Formula & Case & Method & Remark & Energy of the transition state less that on the clean surface, both relative to the gas [eV] \\
\hline
the reaction N2H4* → 2 NH2* on Rh(111) precovered with 1.3 hfac per nm² & 1.57 nm² cell, hfac: hexafluoroacetylacetonate & rev-vdW-DF2 & this method missed its lab check on clean surfaces' barriers; the clean surface's cell may differ in width & -0.37 \\
reaction Ru(dmpd)2* + O* → Ru(CH3C(CH)CHC(CH2)CH3)(dmpd)* + OH* on Ru(10-15) precovered with 5.9 O per nm² & 1.69 nm² cell, dmpd: 2,4-dimethylpentadienyl & optB88-vdW//rev-vdW-DF2 & the same calculation in rev-vdW-DF2 missed its lab check on clean surfaces' barriers; the layer rearranges into a higher form than its reference, and a lower one may exist; the search may have missed a lower arrangement of the layer; it binds differently on the clean surface; the clean surface's cell may differ in width & 2.64 \\
H elimination from Mo(N(CH3)2)4* to Mo(CH3NCH2)(N(CH3)2)3* + H* on the NH-covered (10.8 per nm²) (321) face of molybdenum & in-plane cell area 1.67 nm² & r2SCAN+rVV10//rev-vdW-DF2 & the same calculation in rev-vdW-DF2 missed its lab check on clean surfaces' barriers; the clean surface was searched harder than the layer; it binds differently on the clean surface & 4.28 \\
the reaction Ni(CO)4* → Ni(CO)3* + CO* on Si-terminated NiSi2(111) precovered with 5.2 CH3 per nm² & 1.15 nm² cell & rev-vdW-DF2 & this method missed its lab check on clean surfaces' barriers; it binds differently on the clean surface & 0.13 \\
N2H4* → 2 NH2* over iridium(211) bearing 1.6 (EtCp) per nm² & in-plane cell area 1.82 nm² & r2SCAN+rVV10//rev-vdW-DF2 & the same calculation in rev-vdW-DF2 missed its lab check on clean surfaces' barriers; the clean surface's cell may differ in width & 0.44 \\
the reaction SiH3CH3* → SiH2CH3* + H* on Ni/Si-terminated NiSi(111) precovered with 1.9 dmap per nm² & 1.54 nm² cell, dmap: 1-dimethylamino-2-propoxide & rev-vdW-DF2 & this method missed its lab check on clean surfaces' barriers; the layer has a lower arrangement that the search missed; the saddle has no imaginary mode on a rigid slab; the barrier may be too low, as DFT didn't follow the whole path; the clean surface's cell may differ in width; the top lies below the separated reactants or products & -0.12 \\
the reaction RuCl4* + H* → RuCl3* + HCl* on Ru/Si-terminated CsCl-type RuSi(110) precovered with 12.3 H per nm² & 0.97 nm² cell & RPBE//rev-vdW-DF2 & the clean surface's value is doubtful & 1.94 \\
the reaction SiH3N(CH3)2* → SiH2N(CH3)2* + H* on Co/Si-terminated CoSi(100) precovered with 13.7 Si per nm² & 1.17 nm² cell & RPBE//rev-vdW-DF2 & it binds differently on the clean surface & 1.52 \\
reaction Ni(CH2CHCH2)(Cp)* → Ni(Cp)* + CH2CHCH2* on Al/Ni-terminated NiAl(110) precovered with 4.3 C2H5 per nm² & in-plane cell area 0.94 nm² & r2SCAN+rVV10//rev-vdW-DF2 & the same calculation in rev-vdW-DF2 missed its lab check on clean surfaces' barriers; the layer rearranges into a higher form than its reference, and a lower one may exist; DFT didn't follow the whole path; the clean surface's value is doubtful; it binds differently on the clean surface & 0.51 \\
the reaction Cu(Me-amd)* → Cu* + Me-amd* on Al-terminated θ-CuAl2(001) precovered with 2.2 Me-amd per nm² & 1.83 nm² cell, Me-amd: N,N'-dimethylacetamidinate & optB88-vdW//rev-vdW-DF2 & the same calculation in rev-vdW-DF2 missed its lab check on clean surfaces' barriers; the layer has a lower arrangement that the search missed; the saddle has no imaginary mode on a rigid slab; the surface itself rearranges; the clean surface was searched harder than the layer; the clean surface's cell may differ in width & -0.12 \\
reaction Ti(N(CH3)2)2Cl2* → Ti(N(CH3)2)2Cl* + Cl* on Al-terminated Al3Ti(110) precovered with 5.0 C2H5 per nm² & in-plane cell area 1.4 nm² & optB88-vdW//rev-vdW-DF2 & the same calculation in rev-vdW-DF2 missed its lab check on clean surfaces' barriers; only an estimate, as no saddle converged; it binds differently on the clean surface & 1.97 \\
the reaction SiH2I2* → SiH2I* + I* on Ni-terminated δ-Ni2Si(100) (axes b < a < c) precovered with 22.9 Ni per nm² & 1.05 nm² cell & rev-vdW-DF2 & this method missed its lab check on clean surfaces' barriers; the saddle is mainly another motion than the bond's breaking; it binds differently on the clean surface; further bonds break past the saddle & 0.79 \\
the reaction SiH2I2* → SiH2I* + I* on Si-terminated TaSi2(10-12) precovered with 11.8 Si per nm² & 1.53 nm² cell & optB88-vdW//rev-vdW-DF2 & the same calculation in rev-vdW-DF2 missed its lab check on clean surfaces' barriers; it binds differently on the clean surface & 0.41 \\
reaction Co(tmeda)Cl2* → Co(tmeda)Cl* + Cl* on Si-terminated CoSi2(111) precovered with 2.7 N(CH3)2 per nm² & 1.49 nm² cell, tmeda: tetramethylethylenediamine & rev-vdW-DF2 & this method missed its lab check on clean surfaces' barriers; the clean surface was searched harder than the layer; only an estimate, as no saddle converged; it binds differently on the clean surface & 0.63 \\
Mo3Si(110) surface reaction Si3H8* → SiH3SiH2SiH2* + H* (Si-terminated slab, 8.9 at./nm² of preadsorbed Si) & in-plane cell area 1.35 nm² & optB88-vdW//rev-vdW-DF2 & the same calculation in rev-vdW-DF2 missed its lab check on clean surfaces' barriers; it binds differently on the clean surface & 1.61 \\
the reaction SiH3N(CH3)2* → N(CH3)2* + SiH3* on Si-terminated NbSi2(10-12) precovered with 16.9 Nb per nm² & 1.53 nm² cell & optB88-vdW//rev-vdW-DF2 & the same calculation in rev-vdW-DF2 missed its lab check on clean surfaces' barriers; the surface itself rearranges; counts from the reactant's rearranged layer; the layer is metastable; only an estimate, as no saddle converged; the clean surface's value is doubtful & -1.72 \\